First-principles data

According to scalar-relativistic r²SCAN, the magnesium–antimony neutral-atom pair in isolation (lowest electronic state found, positive if the Sb end is positive) has a dipole moment (0.6 Å apart) of 1.88 D, a dipole moment (0.7 Å apart) of 0.57 D, a dipole moment (0.8 Å apart) of -0.64 D, a dipole moment (0.9 Å apart) of -0.66 D, a dipole moment (1 Å apart) of -1.07 D and a dipole moment (1.1 Å apart) of -1.46 D. At the LDA on rescaled PBEsol geometries level, the (301) surface of Rh [Fm-3m] (unreconstructed, vicinal to (100)) (remark: not checked against measurements) shows a surface energy of 3.26 J/m2. At the HSE06 on r²SCAN geometries level, La interstitial in hydrogenated amorphous silicon nitride (a-SiN:H, 20 at.% H) (charge +1, Fermi level at mid-gap, mean over cells' lowest sites) (remark: not checked against measurements; the glass is a bond-switching model; the guest binds to a flaw of the glass in some cells) shows a solution energy (against a free La atom) of -6.94 eV. According to LAK on r²SCAN geometries, a Ga atom (bonded to 4 O; 2.77 Å from the defect) at interstitial H (charge +1; as a hydroxyl; nearest metals Zn at 2.5 Å, Zn at 2.7 Å, Ga at 2.8 Å, In at 2.8 Å and In at 2.9 Å) in amorphous In-Ga-Zn-O (In:Ga:Zn = 2:2:1) (remark: such values missed their lab check; a learned potential made the glass) has a quadrupole coupling C_Q of ⁷¹Ga of 17.9 MHz. At the CCSD(T)//ωB97X-D3(BJ) level, the reaction SiOF(OH)(g) + e⁻ → SiOF⁺(g) + OH(g) + 2e⁻ (remark: not checked against measurements) shows a thermochemical threshold energy at 0 K of 15.38 eV. According to one-shot HSE06 on r²SCAN+rVV10 orbitals and geometries, anatase TiO2 (001) (bulk I41/amd, free-standing slab, 6 cation layers) (2×2 cell, with 3 NH3 taken up on each face per 57 Å² cell) (remark: not checked against measurements; sensitive to the arrangement of H; the k-mesh can miss a band edge) has an ionisation energy (face with the higher vacuum level) of 5.92 eV and an ionisation energy (face with the lower vacuum level) of 5.35 eV. According to r2SCAN meta-GGA, a F interstitial in copper [Fm-3m] (most stable site, F next to 6 Cu, F taken from HF with release of H2) (remark: not checked against measurements) has a solution energy (without zero-point energy) of 3.01 eV and a solution energy (with zero-point energy) of 2.95 eV. According to rev-vdW-DF2//PBE0-D3(BJ), the gas-phase reaction Zn(C2H5)I → ZnHI + C2H4 (remark: the same calculation in ωB97M-V missed its lab check on main-group barriers) has an activation enthalpy at 298 K (one step) of 197.2 kJ/mol. At the LDA on rescaled PBEsol geometries level, nickel disilicide(1 1 0) (fluorite structure, unreconstructed, terrace ending in a whole Si-Ni-Si layer, vicinal to (111), second lowest-energy edge termination in PBEsol at midway chemical potentials, whose least coordinated atom is Ni with 4 neighbours, with 1 fewer Si atom per period than the crystal and its terraces would have) (remark: not checked against measurements) shows a surface energy (chemical potentials midway between the pure elements' limits) of 2.15 J/m2. According to transition-state theory on rev-vdW-DF2//r²SCAN+rVV10, the reaction Ru(EtCp)2 → Ru(EtCp)* + EtCp* (Ru(EtCp)2 = bis(ethylcyclopentadienyl)ruthenium) at a full inhibitor layer of aniline (bound by aniline → C6H6N* + ½ H2; 2.0 per nm²) on bare Co(0001) (1.47 nm² cell, gas at 10 Pa) (remark: not checked against measurements; from a constrained structure, not a true saddle; the inhibitors move aside, over an unknown barrier; the product can fall back, so it assumes a further step that takes 1 s; with estimated vibrations) has a log10 of the net rate per site in s⁻¹, ignoring competing reactions (150 °C) of -14.9, a log10 of the net rate per site in s⁻¹, ignoring competing reactions (250 °C) of -14.4 and a log10 of the net rate per site in s⁻¹, ignoring competing reactions (350 °C) of -14.2. At the r²SCAN + T-matrix and Boltzmann transport level, substitutional Ru in carbon [Fd-3m] (neutral) (remark: this method missed its lab check) shows a lattice thermal conductivity at 300 K (1e17 defects/cm³) of 2310 W/(m K), a lattice thermal conductivity at 300 K (1e18 defects/cm³) of 2160 W/(m K), a lattice thermal conductivity at 300 K (1e19 defects/cm³) of 1530 W/(m K) and a lattice thermal conductivity at 300 K (1e20 defects/cm³) of 533 W/(m K). According to scalar-relativistic PBE0, the gallium–iridium neutral-atom pair in isolation (lowest electronic state found, spin-unrestricted) (remark: unlike r2SCAN's) has a net number of unpaired spins (1.6 Å apart) of 0.00. According to r²SCAN+rVV10, EtOH adsorbed on bare GaN(10-10) (coverage 1.01 per nm², reacted: split into C2H5O (on Ga) and H (on N), 1 O-H bond opened) (remark: not checked against measurements; other products may be lower) has a reactive adsorption energy from the gas (negative if exothermic) of -2.56 eV. According to RPBE//r²SCAN+rVV10, the reaction HfCl3* → HfCl2* + Cl* (further dissociation; following HfCl4 → HfCl3* + Cl*; the grafted Hf is bonded to two O of the surface) on clean (-111) facet of monoclinic ZrO2 (1.33 nm² cell) (remark: not checked against measurements) has a reaction energy of 0.74 eV and a reaction energy (to the product, at the best site found) of 0.62 eV. At the PBE0-D3(BJ)//ωB97X-D3(BJ) level, the gas-phase dissociative electron attachment e⁻ + Pd(PF3)3 → Pd(PF3)2 + PF3⁻ (remark: not checked against measurements) shows a thermochemical threshold energy at 0 K of 1.27 eV. At the r²SCAN+rVV10 level, a 5-layer stack of WS2 in AbA CaC AbA BcB CbC stacking (sites lettered from the bottom, anions in capitals) shows a spacing between the facing atomic planes of layers 1 and 2 (from the bottom) of 3.130 Å, a spacing between the facing atomic planes of layers 2 and 3 (from the bottom) of 3.120 Å, a spacing between the facing atomic planes of layers 3 and 4 (from the bottom) of 3.119 Å and a spacing between the facing atomic planes of layers 4 and 5 (from the bottom) of 3.136 Å. At the rev-vdW-DF2 on r²SCAN+rVV10 geometries level, one HCl molecule in methyl-terminated OSG (SiCOH) with Me/Si = 1.0 (Si22C22O33H66 cell) (at one cell's lowest site, centred 2.51 Å from the nearest atom of the undisturbed glass, closest contact H to O 1.82 Å) (remark: not checked against measurements; the glass is a bond-switching model) shows a solution energy (from the free gas, negative if bound) of -0.39 eV. According to r²SCAN molecular dynamics, the recoil ejection of Si(OH) from the surface of α-cristobalite SiO2(101) with 4.9 single silanols per nm² (kick along the outward normal to the group Si(OH) as a whole, which has 3 Si-O bonds to the surface and whose Si lies 1.59 Å below the highest atom, 1.63 nm² cell at 0 K) (remark: not checked against measurements) has an outward kinetic energy left to the Si(OH) once it has escaped (estimated after a recoil of 25.19 eV) of 1.18 eV, an outward kinetic energy left to the Si(OH) once it has escaped (estimated after a recoil of 26.28 eV) of 4.16 eV and an outward kinetic energy left to the Si(OH) once it has escaped (estimated after a recoil of 28.6 eV) of 7.42 eV. At the r²SCAN+rVV10 level, the reaction N-H* + Ru(EtCp)2 → N-Ru(EtCp)* + EtCpH (Ru(EtCp)2 = bis(ethylcyclopentadienyl)ruthenium) at a full inhibitor layer of benzoic acid (bound by PhCOOH + NH2* → C7H5O2* + NH3; 4.3 per nm²) on a-Si3N4 with 4.3 NH2/nm² and 4.3 NH/nm² (1.16 nm² cell) (remark: not checked against measurements; from a constrained structure, not a true saddle; its edge-sharing tetrahedra may be unusually reactive; one patch of a glass that a learned potential made; the slab has a lower form) shows a transition-state energy (relative to the separated reactants) of 9.24 eV, an activation barrier (from the adsorbed state) of 9.94 eV and a shift of the transition-state energy by the inhibitor (inhibited less uninhibited surface, each at its best site) of 7.63 eV. According to r²SCAN+rVV10//rev-vdW-DF2, Al(CH3)ClF(a) → Al(CH3)Cl(a) + F(a) on the Al-terminated (110) face of Al3Ti (remark: the same calculation in rev-vdW-DF2 missed its lab check) has an activation barrier from the adsorbed reactant of 0.66 eV and an energy of the transition state relative to the gas-phase reactant of -1.33 eV. At the HSE06 hybrid DFT level, N on Si's site next to interstitial H in diamond cubic Si [Fd-3m] (in its lowest form at each charge) shows a relaxation volume (charge 0) of -13.9 Å³, a slope of the formation energy with tensile biaxial strain in the (001) plane (charge 0) of 107 meV/%, a slope of the formation energy with tensile strain under uniaxial stress along [110] (charge 0, minimum over orientations) of -36 meV/% and a slope of the formation energy with tensile strain under uniaxial stress along [110] (charge 0, maximum over orientations) of 135 meV/%. At the r2SCAN meta-GGA level, Al on Ga's site next to a vacancy of Ga in β-Ga2O3 [C2/m] (charge -3, on the Ga site with 4 O at 1.84 to 1.87 Å) shows a Bader charge of O (mean over 6 atoms 1.9 Å from the defect's centre) of -1.38 e, a Bader charge of Ga (mean over 4 atoms 2.8 Å from the defect's centre) of 1.96 e, a Bader charge of Ga (mean over 3 atoms 3.4 Å from the defect's centre) of 1.90 e and a Bader charge of O (mean over 2 atoms 3.8 Å from the defect's centre) of -1.27 e. At the HSE06 hybrid DFT level, a defect pair of a missing N atom and an O antisite on the N site in sinoite (disilicon dinitride oxide) (charge -1, spin 1/2, about C1 symmetry, nucleus: Si with 1 O at 1.63 Å and 3 N at 1.71 to 1.73 Å, 5.26 Å from the atom with the most spin) (remark: the isotropic part lacks core polarization) shows a principal ²⁹Si hyperfine value (smallest in size) of -27.5 MHz, a principal ²⁹Si hyperfine value (middle in size) of -27.7 MHz and a principal ²⁹Si hyperfine value (largest in size) of -33.8 MHz. At the r²SCAN + Landauer transport level, the Σ59 (553)[1-10] symmetric tilt grain boundary in fcc Ag (remark: this method missed its lab check) shows a specific resistance of 0.208 fΩ m², a mean electron reflection probability of 15.4 % and a Landauer conductance per area of 0.7401 ×10¹⁵ S/m².